{"formula": "C10H17N7O2", "sg": "#2", "xc": "r2SCAN+rVV10", "electron mass (at 13° from [1−11]) [m_e]": 15}
{"formula": "BaBiVO5", "sg": "#2", "xc": "r2SCAN shifted to the HSE06 gap", "onset of direct absorption at 1 per μm [eV]": 4.32, "computed onset above band gap [eV]": 0.17, "onset of direct absorption at 10 per μm [eV]": 4.58, "direct absorption at 589 nm [per μm]": 0.00, "efficiency of an ideal solar cell 0.5 μm thick by direct absorption [%]": 0.0}
{"formula": "KZn2Ge2", "sg": "I4/mmm", "xc": "r²SCAN", "interband ε2 (3 eV)": 21, "interband ε2 (5 eV)": 8.5}
{"formula": "PdAuZn6", "sg": "#12", "xc": "r²SCAN", "shear modulus [GPa]": 33.4, "Young's modulus [GPa]": 91.2, "Poisson ratio": 0.36, "density [g/cm³]": 9.86, "hydrostatic bulk modulus [GPa]": 109, "universal anisotropy index": 2.4}
{"formula": "Tl5AsBr8", "sg": "F-43m", "xc": "r2SCAN+rVV10", "energy of formation [eV/atom]": -0.7}
{"formula": "Rb3Pr2SmSe6", "sg": "#12", "xc": "r2SCAN+rVV10", "remark": "4f levels left out", "energy above hull [meV/atom]": 1, "density [g/cm³]": 4.99}
{"formula": "CaMgMo2O8", "sg": "I-4m2", "xc": "r²SCAN", "energy of formation [eV/atom]": -2.5}
{"formula": "V3CrMn4", "sg": "#123", "xc": "r²SCAN", "interband ε2 (0.5 eV)": 37, "interband ε2 (0.75 eV)": 16, "interband ε2 (1 eV)": 12, "interband ε2 (1.25 eV)": 17, "interband ε2 (1.5 eV)": 22, "interband ε2 (2 eV)": 18}
{"formula": "L12 YbAl3", "xc": "r²SCAN", "unscreened plasma energy of free electrons [eV]": 4.33, "lowest plasmon [eV]": 15.19, "sunlight absorbed by an opaque piece [%]": 37, "daylight through a 10 nm film [%]": 13, "mean interband ε2 from 800 to 2500 nm": 44}
{"formula": "C17H16N2O4", "sg": "#2", "xc": "r2SCAN+rVV10", "energy above hull [meV/atom]": 221, "cohesive energy [eV/atom]": 5.06, "density [g/cm³]": 1.44}
{"formula": "Co3PdPt4", "sg": "#65", "xc": "r²SCAN", "bulk modulus [GPa]": 214}
{"formula": "Zn3Ni4Sb2O12", "sg": "#15", "xc": "r2SCAN+U", "mean Bader charge (Zn) [e]": 1.34, "mean Bader charge (Ni) [e]": 1.32, "mean Bader charge (Sb) [e]": 3.00, "mean Bader charge (O) [e]": -1.27}